reaction N2H4* → 2 NH2* on Ru(0001) precovered with 2.0 tmm per nm², 1.02 nm² cell, tmm: trimethylenemethane | r2SCAN+rVV10//rev-vdW-DF2 (remark: the same calculation in rev-vdW-DF2 missed its lab check on clean surfaces' barriers; any barrier to entering the layer is left out) | energy of the transition state relative to the gas-phase reactant -1.11 eV
pristine β-Ga2O3(010), band of the antisymmetric N-C stretch of CH3 bonded to N (mixed with the skeletal bend at Ga bonded to N and three O; one mode per cell) at the reacting site after the step SiMe3(NMe2) → SiMe3* + NMe2*, cell area 1.4 nm² | PBEsol (remark: such values missed their lab check in r2SCAN+rVV10; the product may have lower forms) | harmonic wavenumber 1024 cm-1
amorphous ternary oxide containing gallium and zinc in a mole ratio of 5 to 1, O atom (bonded to 3 Ga; 2.82 Å from the defect) at an O vacancy holding one H (charge +1; as H on metal; the missing O was bonded to 3 Ga; nearest metals Ga at 1.7 Å, Ga at 1.8 Å, Ga at 2.6 Å, Ga at 3.3 Å and Ga at 3.4 Å) | LAK on r2SCAN geometries (remark: such values missed their lab check; a learned potential made the glass; includes a lasting rearrangement of the glass) | quadrupole coupling C_Q of ¹⁷O 6.04 MHz
a free-standing (-111) film of 6 cation layers cut from monoclinic (P21/c) HfO2, with 2 H2O taken up on each face, doped with 2 Y for Hf and 1 O vacancy per 44 Å² cell, dopants in the outermost cation layer | r2SCAN on r2SCAN+rVV10 geometries (remark: not checked against measurements; includes a lasting rearrangement of the host) | solution energy (taking up bixbyite Y2O3 and giving off monoclinic HfO2) -0.146 eV per Y
extra Ag atom in porous organosilicate glass (SiCOH) with two methyl groups to three Si, average of the lowest-energy sites of the cells | PBEsol on r2SCAN geometries (remark: not checked against measurements; the glass is a bond-switching model) | transition level above valence band (+1/0) 3.36 eV | transition level above valence band (0/-1) 3.93 eV
the reaction Ir(C2H4)2(acac)* + O* → Ir(C2H4)2* + CH3C(O)2CHC(CH3)O* on Ir(111) precovered with 7.4 O per nm², 1.61 nm² cell, acac: acetylacetonate | harmonic transition-state theory on rev-vdW-DF2 (remark: this method missed its lab check on clean surfaces' barriers; only an estimate, as no saddle converged; may be too fast, as any rise to the separated fragments isn't counted) | log10 of the forward rate constant in s⁻¹ (200 °C, per site at unit coverages) -8.6 | log10 of the forward rate constant in s⁻¹ (300 °C, per site at unit coverages) -4.4 | log10 of the forward rate constant in s⁻¹ (400 °C, per site at unit coverages) -1.5
initial complex of GaF3 with SiCl4 on the gas-phase ligand-exchange pathway to GaClF2 + SiCl3F, total electron spin 0 | ωB97X-D3(BJ) | entropy at 298 K and 1 bar relative to the separated reactants -131.2 J/(mol K) | total Hirshfeld charge on the first reactant's atoms -0.28 e
interstitial oxygen near the interface between amorphous Al2O3 and the underlying amorphous SiO2, 3.4 Å deep in a-Al2O3 from interface 1, 1 O + 1 Si bonded in charge state +1, 2 Si bonded in charge state -2 | HISS (remark: one site in one model; shallow levels aren't counted; includes a wider rearrangement of the stack; the defect moves or rebonds away from this site; its depth differs with its charge) | stable charge with the Fermi level at the VBM of amorphous Al2O3 1 e | stable charge with the Fermi level at the CBM of amorphous Al2O3 -2 e
isolated Cu adatom on two pseudomorphic Zn layers grown on Cu(100) | PBEsol (remark: not checked against measurements; the adatom is metastable, as it's lower once it enters or rearranges the surface; it may sink or react before it hops; the adatom is partly embedded, or the surface buckles under it; the added element's arrangement is assumed) | barrier for exchange with a surface atom 0.255 eV
alpha-aluminum(III) oxide (space group R-3c), Rh substituting for Al (RhAl), charge +1, spin 1/2, about C1 symmetry, nucleus: O with 3 Al at 1.86 to 2.01 Å and 1 Rh at 1.94 Å, 1.94 Å from the atom with the most spin | HSE06 | isotropic ¹⁷O hyperfine coupling a -7.45 MHz | axial ¹⁷O hyperfine coupling b (A∥ = a + 2b) -12.2 MHz | quadrupole coupling eQVzz/h of ¹⁷O -4.90 MHz | field-gradient asymmetry η 0.48 | net spin on the atom (in its Voronoi cell) 0.062 electrons | net s spin on the atom (in its PAW sphere) 0.001 electrons
α-quartz SiO2(10-10), vicinal silanol coverage 7.6 nm⁻², reaction O-H* + AlMe3 → O-AlMe2* + CH4 (first ligand exchange), 1.31 nm² surface cell | transition-state theory on ωB97M-V//r2SCAN+rVV10 (remark: r2SCAN+rVV10 missed its lab check on barriers) | log10 of the rate constant of crossing the barrier in s⁻¹ (from the adsorbed state, 400 °C) 8.6
a single Si adatom on Mg(0001) | transition-state theory on PBEsol with r2SCAN+rVV10's prefactor (remark: the same calculation in r2SCAN+rVV10 missed its lab check on barriers) | rate per path of hopping in the easiest direction (25 °C) 1.3e+10 s⁻¹ | rate per path of hopping in the easiest direction (100 °C) 4.4e+10 s⁻¹ | rate per path of hopping in the easiest direction (250 °C) 1.7e+11 s⁻¹